Q: What does rev-vdW-DF2 give for the elementary step SiCl₂* → SiCl* + Cl* on NiSi(111) (Ni/Si termination, Si precoverage 13.0 nm⁻²) (1.16 nm² cell)?
A: The Cl-Si distance in the transition state (breaking bond) is 2.70 Å, the magnitude of the transition state's imaginary frequency (rigid slab) is 83 cm-1, the net Bader charge on the adsorbate in the transition state is -0.61 e and the zero-point correction to the forward barrier is -0.03 eV.

Q: What does rev-vdW-DF2 give for the elementary step SiBr₂Cl* + * → SiBr₂* + Cl* on Mo₅Si₃(110) with Si termination (remark: further bonds break past the saddle)?
A: The Cl-Si distance in the transition state (breaking bond) is 3.07 Å, the magnitude of the transition state's imaginary frequency (rigid slab) is 50 cm-1, the net Bader charge on the adsorbate in the transition state is -0.89 e and the zero-point correction to the forward barrier is -0.03 eV.

Q: What does rev-vdW-DF2 give for the reaction SiBrCl* → SiBr* + Cl* on Si-terminated Mo3Si(110)?
A: The Cl-Si distance in the transition state (breaking bond) is 2.92 Å, the magnitude of the transition state's imaginary frequency (rigid slab) is 149 cm-1, the net Bader charge on the adsorbate in the transition state is -0.56 e and the zero-point correction to the forward barrier is -0.02 eV.